Computed values

[DFT-PBEsol] pyrochlore Cd₂Ta₂O₇, [001]–[110] shear strain: +4.5%: energy relative to the unstrained cell = 7.426 meV/atom, shear stress = 4.138 GPa